Calculated properties

Formula & Method & Result \\
\hline
XeIF$_{7}$(001)/Lu$_{2}$O$_{3}$(100) & r²SCAN+rVV10 with HSE06 band edges & E$_{v}$(XeIF$_{7}$) - E$_{v}$(Lu$_{2}$O$_{3}$) -1.87 eV; E$_{c}$(XeIF$_{7}$) - E$_{c}$(Lu$_{2}$O$_{3}$) -2.90 eV \\
LaCuOSe(102)/tetragonal BaTiO$_{3}$(100) & r²SCAN+rVV10 with HSE06 band edges & E$_{v}$(LaCuOSe) - E$_{v}$(BaTiO$_{3}$) 2.38 eV; E$_{c}$(LaCuOSe) - E$_{c}$(BaTiO$_{3}$) 1.72 eV \\